DFT results

According to rigid-ion Morse (force field), CaZnO2 in P4/mmm (remark: doubtful: the cell and its end members may not have kept one structure) has an excess enthalpy over a mechanical mixture of Fm-3m CaO and Fm-3m ZnO of 200.3 meV per atom.